## Mg segregated at the Σ7 (321)[-111] symmetric tilt grain boundary in fcc Ir, 0.83 nm² per solute atom
r²SCAN results
remark: not checked against measurements
energy change on moving the solute from a substitutional site in bulk Ir to its most stable site on either fracture surface: -1.62 eV

## Al at the coincidence interface of Ir(111) with β-Si3N4(0001), one solute atom per 1.60 nm², matched at 25:3 surface cells, rotated by 30°, Si3N4 strained by 3.2% and 3.2%
r²SCAN results
remark: not checked against measurements; an idealized interface, with no sites tried inside the Si3N4; the fracture surfaces are metastable; includes a transfer of charge that parted faces wouldn't have
E_seg,FS (solute, bulk Ir substitutional site to Si3N4 fracture surface, negative if bound): 0.41 eV

## Mn segregant at the N-terminated Ir(111)/WC-type TaN(0001) coincidence interface, area per solute 1.02 nm², supercell with 16:13 surface cells, rotation angle 13.9°, in-plane strains in TaN of 2.7% and 2.7%
r²SCAN results
remark: not checked against measurements; an idealized interface, with no sites tried inside the TaN; the fracture surfaces are metastable
surface segregation energy, substitutional solute in bulk Ir to the Ir fracture surface, negative if bound: -1.68 eV